Calculated properties

Task: estimate the r2SCAN+D3(BJ) result for a 2D slab of Zr₃S₂Se₄ in C2/m, monoclinic (3 layers).
Answer: calculated Eg^dir 0.984 eV

Q: What does GW (G0W0 from r2SCAN) give for a sheet of Hf4ZrSe10 in C2/m (2 layers)?
A: The calculated Eg^dir is 2.042 eV.

Q: What does r2SCAN+D3(BJ) give for a 2D slab of Sb₂SSeTe in C2/m, monoclinic (3 layers)?
A: The calculated Eg^dir is 0.233 eV.

Q: What does HISS give for the (010) surface of BaAu2SnS4 in I222 (11.5 Å film)?
A: The calculated Eg^dir is 2.805 eV.

Task: estimate the r2SCAN result for the (10-11) surface of ilmenite-type ZnGeO3 in R-3 (16.5 Å film).
Answer: calculated Eg^dir 2.428 eV

Task: estimate the HSE06 result for GaAl₄P₂As₃ in I4̄m2, tetragonal.
Answer: calculated Eg^dir 2.245 eV

Task: estimate the HLE17 result for the (110) surface of Rb2CaBr4 in C2/m (8.2 Å film).
Answer: calculated Eg^dir 5.430 eV

Q: What does PBEsol give for La₃AuS₆ in P1̄, triclinic?
A: The calculated Eg^dir is 1.093 eV.

Q: What does HSE06 give for the (100) surface of Sc4TiO4Se4 in C2/m (19.7 Å film) (remark: doubtful)?
A: The calculated Eg^dir is 0.263 eV.

Task: estimate the GW (G0W0 from r2SCAN) result for the (111) surface of Ca2RuH6 in Fm-3m (8.2 Å film).
Answer: calculated Eg^dir 4.301 eV

Task: estimate the HSE06 result for Rb₂PbO₃(100) in Pnma, orthorhombic (9.1 Å film).
Answer: calculated Eg^dir 1.747 eV

Q: What does HSE06 give for the (100) surface of InGaAs2 in P-4m2 (14.5 Å film)?
A: The calculated Eg^dir is 1.177 eV.
Experiment gives Ga0.5In0.5As (alloy, F-43m) a band gap of 0.72 eV (polycrystal, 300 K, direct, n = 5e16 to 2.5e18 cm-3, photoconductivity).

Task: estimate the r2SCAN result for Ga₃Al₂P₄Sb(010) in Imm2, orthorhombic (7.9 Å film).
Answer: calculated Eg^dir 1.132 eV

Q: What does HSEsol give for cadmium monosulfide(112̄0) in R3m, rhombohedral (6.2 Å film)?
A: The calculated Eg^dir is 2.779 eV.
Experiment gives bulk CdS (P63mc) a band gap of 2.42 eV (bulk).

Task: estimate the HISS+SOC result for lead diselenide in I4/mcm, tetragonal.
Answer: calculated Eg^dir 0.745 eV

Q: What does r2SCAN give for Sc₃BiS₆(010) in P2₁/m, monoclinic (7.5 Å film)?
A: The calculated Eg^dir is 1.933 eV.

Q: What does HSE12s give for Sr2AuBi in Fm-3m?
A: The calculated Eg^dir is 0.569 eV.

Task: estimate the WC result for the (101) surface of BaCaPb in P4/nmm (8.9 Å film) (remark: doubtful: the gap is so narrow that the bands may be crossed or inverted).
Answer: calculated Eg^dir 0.233 eV

Q: What does LAK give for β-sodium azide(101̄0) (7.4 Å film)?
A: The calculated Eg^dir is 1.946 eV.

Q: What does HSE03 give for SnZnO₂(010) in Pm, monoclinic (11.9 Å film)?
A: The calculated Eg^dir is 1.920 eV.

Task: estimate the LDA result for KCuTe(112̄0) in P6₃/mmc, hexagonal (6.6 Å film).
Answer: calculated Eg^dir 1.631 eV

Q: What does GW (G0W0 from r2SCAN) give for RhTaO₄(001) in P2/c, monoclinic (7.7 Å film)?
A: The calculated Eg^dir is 2.039 eV.

Q: What does HSE06 give for BaSe₂S(100) in P4̄2₁m, tetragonal (3.5 Å film)?
A: The calculated Eg^dir is 1.702 eV.

Q: What does HSE06 give for GaAlSb₂ in I4̄2d, tetragonal?
A: The calculated Eg^dir is 1.493 eV.